First-principles data

r2SCAN+rVV10 gives bis(ethylbenzene)molybdenum adsorbed on a full inhibitor layer of aniline (bound by aniline → C6H6N* + ½ H2; 2.0 per nm²) on W(110) (clean surface) (1.48 nm² supercell) a shortest adsorbate–surface H–W distance (H of the adsorbate, W of the surface) of 2.47 Å, a vertical position of the precursor's Mo atom relative to the topmost non-hydrogen atom of the unperturbed layer, positive above of 3.0 Å and a net molecular charge in the adsorbed state (Bader partitioning) of 0.00 e.